When 2H-LiNbS2 is calculated with r²SCAN+rVV10, the total magnetic moment per atom is 0.00 μ_B/atom. When the (10-12) surface of SrCuSi (space group P63/mmc) is calculated with r²SCAN, the E_surf is 0.85 J m-2. When Si: the Si(001) surface with 2 As and 4 H added, structure ecf54d is calculated with PBEsol, the total energy change from the initial state is -0.51 eV. We ran r²SCAN on AgS2 (space group Pnnm) and found that its volume is 20.1 A^3/atom. We ran r²SCAN+rVV10 on HfNH (space group R-3m) and found that its mass density is 10.20 g/cc and its cohesive energy Ec is 5.90 eV per atom. When Ca2SnSe3 (space group Imm2) is calculated with r²SCAN, the mass density is 4.50 g/cc, the energy above the lowest-energy combination of other phases is 38 meV/atom and the cohesive energy Ec is 4.16 eV per atom. When nitratine (NaNO3) is calculated with r²SCAN, the self-trapping energy for holes is 0.96 eV and the depth of the hole polaron level is 2.08 eV. We ran r²SCAN on BiMgVO5 (space group P21/c) and found that its total magnetic moment per atom is 0.00 μ_B/atom. When IrGaSn (space group R-3m) is calculated with r²SCAN, the volume is 19.3 A^3/atom. When CdTe with 10^17 phosphorus dopant atoms per cubic centimetre, synthesized at 800 °C with the anion share set to 0.25 is calculated with r²SCAN (remark: in holes, at the solubility limit), the log10 of the doping limit in cm⁻³ is 19.52. We ran r²SCAN on a neutral Si-site vacancy in pure-silica chabazite (SiO2) (Si-rich) and found that its E_f is 14.97 eV. We ran PBEsol on Hf on nitride planes Al·Al·Al·Ga·Al·Al on GaN at −0.6% strain, In in channel plane 2 (remark: planes in order from the GaN) and found that its sheet density is 10.6 10¹²/cm², its ⟨ΦB⟩ is 1.31 eV, its buckling of the flattest nitride plane is 0.57 Å, its depth of the confined electron gas is 3.70 Å and its sub-band separation is 0.846 eV. We ran RPBE on Au3Pd/Pd/Pt(111) at +1.5% strain, 400 °C, 10000 Pa and found that its energy change of the most favourable swap with the second atomic layer is 0.31 eV, its activation energy for O + H is 0.72 eV and its energy barrier for the OH + H reaction is 0.52 eV. When LaZrGe (space group I4/mmm) is calculated with r²SCAN, the ΔEf is -0.76 eV per atom. We ran r²SCAN on K3InV2O8 (space group P-3m1) and found that its mass density is 3.54 g/cc, its energy above the lowest-energy combination of other phases is -19 meV/atom and its cohesive energy Ec is 5.05 eV per atom. We ran r²SCAN on Al2Ti5N3 (space group R-3m) and found that its total magnetic moment per atom is 0.00 μ_B/atom.